First-principles data

Task: estimate the GGA-PBEsol result for Al5PSb4 (I-4).
Answer: computed E_g (direct) 1.463 eV

Task: estimate the GGA-PBEsol result for Co5Pd4Ni (P3m1, trigonal).
Answer: V/N 12.3 A^3/atom

Q: What does r²SCAN give for ordered In2.5Ga0.5Te4 (I-4, tetragonal) (under 1 GPa pressure)?
A: The computed E_g is 0.00 eV.

Q: What does vdW-DF2 give for Zn4Hg3Se3Te4 (R3m, rhombohedral) (remark: doubtful: it includes the strain energy of another functional's geometry)?
A: The E_form is -0.22 eV atom⁻¹.

Task: estimate the M06-SX result for C32H16O6 (P2_1/c, monoclinic) (under 1 GPa pressure).
Answer: computed E_g (direct) 1.720 eV

Task: estimate the r²SCAN result for Ti2MnF9 (P-3m1, trigonal).
Answer: V/N 15.3 A^3/atom

Task: estimate the GGA-PBEsol result for MgVF6 (C2/m, monoclinic) (C2/m-ordered, unlike-pair fraction 56%).
Answer: maximum local spin moment 0.902 μB and energy difference ΔE with respect to the C2/m arrangement having 100% dissimilar-atom pairs 73.53 meV/atom

Q: What does DFT-LDA give for MnIr3Al2 (P-3m1, trigonal) (ferromagnetic alignment)?
A: The maximum local spin moment is 3.283 μB.

Task: estimate the GGA-PBEsol result for CrVO4-type gallium orthophosphate (cell parameters taken from AlPO4).
Answer: G_H 89.29 GPa, Hill-averaged Young's modulus 224.7 GPa, ν_VRH 0.258, polycrystalline longitudinal elastic wave velocity v_l 7.637 km/s and transverse sound velocity v_t of the polycrystalline aggregate 4.361 km/s

Task: estimate the MACE-MPA-0 (machine-learned potential) result for TaPt2Ni (I4/mmm, tetragonal).
Answer: bulk modulus K 275 GPa

Q: What does r²SCAN give for In3AlP3As (Pm, monoclinic)?
A: The mean distance d_avg of the 4 nearest atoms from the As site is 2.569 Å.

Q: What does PET-OMat-S (machine-learned potential) give for InNiGaF6 (P312, trigonal)?
A: The lowest zone-center optical phonon frequency (negative if imaginary) is 56.64 cm-1.

Task: estimate the r2SCAN+D3(BJ) result for Au2Bi2O2SSe (P4mm, tetragonal) (cell parameters taken from Ag2Bi2O2SSe).
Answer: computed E_g (direct) 0.618 eV

Task: estimate the PET-OMat-S (machine-learned potential) result for CoZr4N5 (I4/m, tetragonal) (remark: not the ground state; without LO-TO splitting).
Answer: highest optical phonon frequency at Γ 515 cm-1

Q: What does r2SCAN+rVV10 give for CBr3F3Ge (C2/m, monoclinic)?
A: The hole conductivity effective mass (directional harmonic mean) is 1.863 mₑ.

Task: estimate the HSE12 result for Bi2Te3 (C2).
Answer: computed E_g 0.97 eV
As measured, Bi2Te3 (R-3m) has a band gap of 0.15 eV (0 K).

Q: What does GGA-PBEsol give for YSc2As3 (I4/mmm)?
A: The V/N is 21.2 A^3/atom.

Q: What does TASK give for ordered Mg0.25Hg0.75S (R3m, rhombohedral)?
A: The hole conductivity effective mass (directional harmonic mean) is 0.287 mₑ.

Q: What does r²SCAN give for keatite (silicon dioxide) (P4_32_12, tetragonal) (-0.75% uniaxial strain parallel to [001]) (remark: doubtful)?
A: The hole conductivity effective mass (directional harmonic mean) is 3.337 mₑ.

Task: estimate the rVV10 result for C12H14MnN4O14 (P-1, triclinic) (under 1 GPa pressure).
Answer: maximum local spin moment 3.284 μB

Task: estimate the PBEsol+SOC result for Cs2LiCoF6 (P-3m1).
Answer: magnetization M 0.40 μB/atom

Q: What does SevenNet-l3i5 (machine-learned potential) give for Ni2AgSn (Ama2)?
A: The V/N is 15.1 A^3/atom.

Q: What does DFT-LDA give for C18H10Cl2O2S2 (P-1) (-3.6% uniaxial strain along [100], other dimensions held) (remark: doubtful)?
A: The hole conductivity effective mass (directional harmonic mean) is 7.405 mₑ.

Q: What does DFT-LDA give for CsIBr6 (R-3, rhombohedral)?
A: The V/N is 31.4 A^3/atom.

Q: What does MGGAC give for C15H26O3S (P1, triclinic) (under 1.5 GPa pressure) (remark: doubtful)?
A: The hole conductivity effective mass (directional harmonic mean) is 5.425 mₑ.

Q: What does r²SCAN give for Na8Ba2Bi3Sb (Pm, monoclinic)?
A: The hole conductivity effective mass (directional harmonic mean) is 0.249 mₑ.

Task: estimate the r²SCAN result for FeCo3Pd3 (Imm2) (remark: doubtful: it relaxed to a cell whose proportions differ from the given one's by over 8%).
Answer: density of states within about 0.2 eV of the Fermi energy 0.704 states/eV per atom, spin polarization near the Fermi level -64.69 % and maximum local spin moment 3.185 μB

Task: estimate the rVV10 result for C22H12N2O2S (P-1, triclinic) (under 1 GPa pressure).
Answer: lowest zone-center optical phonon frequency (negative if imaginary) 40.33 cm-1

Q: What does r²SCAN give for bismuth orthoniobate (BiNbO4) (C2/c, monoclinic)?
A: The median optical excitation energy is 6.616 eV.

Task: estimate the r2SCAN+rVV10 result for C8H32B6CrO2 (P2_1/c, monoclinic) (under 4.5 GPa pressure) (remark: not the ground state; doubtful: the run may have ended in a false, metastable or unconverged electronic or spin state).
Answer: hole conductivity effective mass (directional harmonic mean) 7.719 mₑ and maximum local spin moment 1.591 μB

Task: estimate the vdW-DF2 result for Cd2Pb3SnS6 (P3m1, trigonal).
Answer: V/N 27.0 A^3/atom

Q: What does vdW-DF-cx give for gamma-elemental nitrogen?
A: The V/N is 21.2 A^3/atom.